First-principles data

Crystal	Space group	System	Theory	Result
HfPd5Al	P4/mmm, #123	-	rSCAN	near-Fermi-level density of states (DOS, window half-width ≈ 0.2 eV) 0.169 states/eV per atom
Sc5Rh	C2/m, #12	-	r²SCAN	near-Fermi-level density of states (DOS, window half-width ≈ 0.2 eV) 1.184 states/eV per atom
CsCo2P2	I4/mmm, #139	under uniaxial strain of -0.8% in the [001] direction	LDA	near-Fermi-level density of states (DOS, window half-width ≈ 0.2 eV) 0.537 states/eV per atom
TiPd5Sb	P4/mmm, #123	-	LDA	near-Fermi-level density of states (DOS, window half-width ≈ 0.2 eV) 0.629 states/eV per atom
NbRh2Zn	Fm-3m, #225	-	WC	near-Fermi-level density of states (DOS, window half-width ≈ 0.2 eV) 0.796 states/eV per atom; average electron speed at the Fermi level 2.662 10⁵ m/s
Ag3O	P-31m, #162	-	GGA-PBEsol	near-Fermi-level density of states (DOS, window half-width ≈ 0.2 eV) 0.185 states/eV per atom
MgYAlPb2	P3m1, #156	-	r²SCAN+SOC	near-Fermi-level density of states (DOS, window half-width ≈ 0.2 eV) 0.177 states/eV per atom
TiCuAl4	Amm2	-	rMS-RPBEl	near-Fermi-level density of states (DOS, window half-width ≈ 0.2 eV) 0.333 states/eV per atom
Mg3Pd2In	P4/mmm, #123	-	rVV10	near-Fermi-level density of states (DOS, window half-width ≈ 0.2 eV) 0.346 states/eV per atom
Lu4P3Sb	Cmmm, #65	-	GGA-PBEsol	near-Fermi-level density of states (DOS, window half-width ≈ 0.2 eV) 0.135 states/eV per atom; Hill shear modulus 59.22 GPa; Young's modulus E in the Hill approximation 144.8 GPa; Hill-averaged Poisson ratio 0.223; polycrystalline longitudinal sound velocity 4.367 km/s; polycrystalline shear wave velocity 2.608 km/s
LaNiCu2	R-3m	-	mBEEF	near-Fermi-level density of states (DOS, window half-width ≈ 0.2 eV) 0.799 states/eV per atom; average electron speed at the Fermi level 3.044 10⁵ m/s
full-Heusler HfCo2Ga	-	-	revTPSS	near-Fermi-level density of states (DOS, window half-width ≈ 0.2 eV) 0.351 states/eV per atom; average electron speed at the Fermi level 4.002 10⁵ m/s; near-EF spin polarization 91.52 %; maximum site-projected spin moment 0.613 μ_B